r²SCAN gives Al6 N24 Y25 Zr3 (P-3m1) a formation energy per atom of -1.67 eV per atom.

r²SCAN gives Al2 Li1 Mg2 P1 Te4 (C2) a formation energy per atom of -0.85 eV per atom.

r2SCAN+rVV10 gives yttrium thiophosphate (I4_1/acd) a formation energy per atom of -1.24 eV per atom.

HSE predicts that Cl2 Cu1 Hg2 P1 (Fdd2) has a formation energy per atom of -0.50 eV per atom.

r²SCAN gives Li1 Mn1 Se2 (I-42d) a formation energy per atom of -0.91 eV per atom.

r2SCAN+rVV10 gives Al1 B6 Ba6 Bi1 O18 (R-3) a formation energy per atom of -2.89 eV per atom.

r2SCAN+rVV10 gives F4 O1 Zn3 (P-4m2) a formation energy per atom of -2.19 eV per atom.

r2SCAN+rVV10 predicts that Ag1 Bi6 Cl5 S19 Zr6 (P2_1/m) has a formation energy per atom of -1.20 eV per atom.